DFT results

r2SCAN meta-GGA predicts that In₃TiHf₂ (No. 65) has a bulk modulus of 102 GPa.
r2SCAN+rVV10 gives alpha-SnTe a bulk modulus of 37 GPa. When SnTe (cubic, Fm-3m) is measured, the bulk modulus is 43.5 GPa (300 K).
r2SCAN meta-GGA gives Sn₄Pd₁₅V (No. 123) a bulk modulus of 169 GPa.
r2SCAN meta-GGA gives BaPd4Ga4 (I4/m) a bulk modulus of 96 GPa.
r2SCAN meta-GGA predicts that Ga₂Ni₃Hf (No. 194) has a bulk modulus of 174 GPa.
r2SCAN meta-GGA gives AlMn₅Ta₄ (No. 123) a bulk modulus of 189 GPa.
r2SCAN meta-GGA gives Au₅YLa₄ (No. 123) a bulk modulus of 75 GPa.
r2SCAN meta-GGA predicts that Ga₃Cu₄PdLa₂ (No. 115) has a bulk modulus of 96 GPa.
r2SCAN+rVV10 predicts that GaOF (No. 59) has a bulk modulus of 81 GPa.
r2SCAN meta-GGA gives Y3Ag4Sn2Si2 (Immm) a bulk modulus of 91 GPa.
r2SCAN meta-GGA predicts that In₂RuLi (No. 225) has a bulk modulus of 107 GPa.
r2SCAN meta-GGA gives AlFeMnMo (No. 216) a bulk modulus of 150 GPa.